Simulation summary

hydroxylated monoclinic HfO2(-111), with 2.3 terminal OH and 2.3 bridging OH per nm², surface Hf atom (bonded to 6 O, and to Cl of the adsorbate; 1.6 Å below the adsorbate-free surface's top heavy atom) beside intact adsorbed SiMe3Cl, coverage 0.76 per nm² by PBEsol ΔSCF on r²SCAN+rVV10 geometries (remark: its lab check passed, but had no case like this; its calibration, in a metal, may not carry over; at best metastable, as a reacted form is lower; less sure for a transition metal in a compound) => BE(Hf 4f7/2) relative to E$_{vac}$ of the surface prior to adsorption (single-line experimental calibration) 21.24 eV
pristine TiN(100), Hf atom (bonded to 4 F, and to N of the surface) of intact adsorbed HfF4, adsorbed at an areal density of 0.86/nm² by PBEsol ΔSCF on r²SCAN+rVV10 geometries (remark: its lab check passed, but had no case like this; its calibration, in a metal, may not carry over; less sure for a transition metal in a compound) => Fermi-referenced Hf 4f7/2 XPS binding energy calibrated to a single measured peak 16.26 eV
pristine GaN(10-10), Hf atom (in Cl3Hf; bonded to 3 Cl, and to 2 N and Ga of the surface) of the adsorbed product of the step HfCl4 → HfCl3* + Cl*, adsorbed at an areal density of 1.01/nm² by r²SCAN ΔSCF on r²SCAN+rVV10 geometries (remark: its lab check passed, but had no case like this; its calibration, in a metal, may not carry over; the product may have lower forms; less sure, as electrons probably drifted into a level that the hole pulls down; less sure for a transition metal in a compound) => BE(Hf 4f7/2) relative to E$_{vac}$ of the surface prior to adsorption (single-line experimental calibration) 22.09 eV
α-quartz SiO2(0001) with 9.7 geminal silanols per nm², Hf atom (in C11H25HfN3; bonded to 3 N and 5 C, and to O of the surface) of reacted HfCp(NMe2)3 (turned into C11H25HfN3 (with H2 from the slab, on O)), coverage 0.70 per nm² by HSE06 ΔSCF on r²SCAN+rVV10 geometries (remark: its lab check passed, but had no case like this; its calibration, in a metal, may not carry over; other products may be lower; less sure for a transition metal in a compound) => BE(Hf 4f7/2) relative to E$_{vac}$ of the surface prior to adsorption (single-line experimental calibration) 22.22 eV